DFT results

compound & space group & system & theory & remark & result \\
\hline
CoNi3Se2S2 & P-42m & 2 + 2 superlattice & r²SCAN+rVV10 & - & volume 17.1 Å³/atom \\
Hf2TaNbMn4 & P4/mmm & 1 + 1 superlattice & PET-OMat-S (machine-learned potential) & - & elastic constant C44 49.10 GPa; Poisson's ratio (Hill average) 0.328; longitudinal speed of sound in a polycrystal 4.778 km/s; transverse speed of sound in a polycrystal 2.415 km/s; elastic Debye temperature 326.5 K \\
Nb2Co2Ga & P4/mbm & - & MACE-MPA-0 (machine-learned potential) & - & bulk modulus 198 GPa \\
Nb4Co4InGa & Pmc21 & 2 + 2 superlattice & N12 & doubtful: it includes the strain energy of another functional's geometry & formation energy -0.27 eV/atom \\
Ti2Fe3As2 & R3m & - & DFT-PBEsol & doubtful & mean electron effective mass 2.67 m_e \\
ScNi4Zn & F-43m & - & MS2 & doubtful: it includes the strain energy of another functional's geometry & formation energy -0.36 eV/atom \\
V5Pt & Cmmm & - & v2-sregTM & - & theoretical band gap 0.00 eV \\
TaMoC2 & P-6m2 & 1 + 1 superlattice & WC & - & density of states within about 0.4 eV of the Fermi level 0.521 states/eV per atom \\
CsRbAgCuTe2 & P3m1 & 1 + 1 superlattice & DFT-HSE06 & - & formation energy -0.74 eV/atom \\
HfTiGe & P4/mbm & 1 + 1 superlattice & DFT-r2SCAN & - & volume 17.7 Å³/atom \\
TaNbCo6 & P4/mmm & 1 + 1 superlattice & PET-OMat-S (machine-learned potential) & - & shear modulus (Hill average) 114.1 GPa; Young's modulus (Hill average) 290.4 GPa; Poisson's ratio (Hill average) 0.272; longitudinal speed of sound in a polycrystal 5.809 km/s; transverse speed of sound in a polycrystal 3.250 km/s; elastic Debye temperature 469.7 K \\
TaNbCo3Ru & P2/c & 2 + 2 superlattice & DFT-PBEsol & - & mean distance from Ta to its 16 nearest neighbours 2.837 Å; mean distance from Nb to its 16 nearest neighbours 2.842 Å \\
ZrSnS2TeSe & Cc & 1 + 1 superlattice & rSCAN & doubtful: it includes the strain energy of another functional's geometry & formation energy -0.90 eV/atom \\
RhIn2 & Fm-3m & - & DFT (LDA) & - & density of states within about 0.4 eV of the Fermi level 0.512 states/eV per atom \\
TaFe4Zn & F-43m & - & DFT-HSE06 & - & density of states within about 0.4 eV of the Fermi level 0.547 states/eV per atom; spin polarisation near the Fermi level -38.05 %; largest spin moment on one atom 2.635 μB \\
Rb2CuAuC4 & P4/mmm & 1 + 1 superlattice & PET-MAD-S 1.6 (machine-learned potential) & - & shear modulus (Hill average) 15.53 GPa; Young's modulus (Hill average) 40.34 GPa; elastic constant C11 27.33 GPa; elastic constant C12 14.55 GPa; elastic constant C13 -0.44 GPa; elastic constant C33 343.1 GPa \\
Ta4V2FeRu & P4/mmm & 2 + 2 superlattice & DFT-PBEsol & - & density 13.68 g/cm³; mean distance to the nearest neighbour 2.677 Å; lattice constant a 3.093 Å; lattice constant c 24.93 Å; mean distance from Fe to its 8 nearest neighbours 2.652 Å; mean distance from Ru to its 8 nearest neighbours 2.719 Å \\
Ti2AgAu & P2/m & 2 + 2 superlattice & DFT-HSE06 & - & formation energy -0.21 eV/atom \\
Rb2MnBr2Cl2 & I4/mmm & 1 + 1 superlattice & DFT (LDA) & not the ground state; doubtful: the gap is so narrow that the bands may be inverted & hole mass (harmonic mean over directions) 0.542 m_e \\
AgScS2 & I-42d & - & DFT-PBEsol & - & volume 23.2 Å³/atom \\
BaNiSn & C2/m & - & DFT-PBEsol & - & density of states within about 0.4 eV of the Fermi level 0.553 states/eV per atom \\
SrFeO2 & Cmcm & - & DFT-PBEsol & doubtful & formation energy -1.93 eV/atom \\
Pt2Ag5Au5 & Pmma & 2 + 2 superlattice & PET-MAD-S 1.6 (machine-learned potential) & - & shear modulus (Hill average) 29.39 GPa; Young's modulus (Hill average) 81.34 GPa; Poisson's ratio (Hill average) 0.384; longitudinal speed of sound in a polycrystal 3.180 km/s; transverse speed of sound in a polycrystal 1.381 km/s; elastic Debye temperature 179.9 K \\
MnIr5 & Cmmm & - & BEEF-vdW & - & net magnetic moment 0.31 μB/atom \\